Computed values

unsupported 6-cation-layer Hf<sub>0.5</sub>Zr<sub>0.5</sub>O<sub>2</sub> (110) slab cleaved from the tetragonal P42/nmc phase, indexed on a 3.6 × 3.6 × 5.2 Å cell, Hf and Zr in alternate planes, with 2 HCl taken up on each face per 26 Å² cell by r2SCAN on r2SCAN+rVV10 geometries (remark: not checked against measurements; the bare film is only metastable; it may have no barrier to the lower form; only metastable) → energy of adsorption on the initially bare film, per HCl (negative when energetically favoured) -1.568 eV
a free-standing (100) film of 6 cation layers cut from polar orthorhombic (Pca21) HfO2, polar axis c, with 2 × (O replaced by NH) on each face per 25 Å² cell by HSE06 on r2SCAN+rVV10 geometries (remark: not checked against measurements; the bare film is only metastable) → substitution energy relative to the clean slab, per O replaced by NH, with NH<sub>3</sub> as reactant and H<sub>2</sub>O as by-product (negative if exothermic) 1.005 eV
a free-standing (011) film of 8 cation layers cut from polar orthorhombic (Pca21) ZrO2, polar axis c, with 1 × (F⁻ added on the positive face and H⁺ added on the negative face) per 38 Å² cell by HSE06 on r2SCAN+rVV10 geometries (remark: not checked against measurements; the bare film is only metastable) → ΔE per surface charge pair added by HF uptake, vs. the bare slab (negative if favorable) -3.059 eV
a free-standing (001) film of 6 cation layers cut from θ (C2/m) Al2O3, indexed on a 11.8 × 2.9 × 5.6 Å cell, 2×1 cell, with 2 HCl taken up on each face per 34 Å² cell by r2SCAN on r2SCAN+rVV10 geometries (remark: not checked against measurements) → energy of adsorption on the initially bare film, per HCl (negative when energetically favoured) -2.184 eV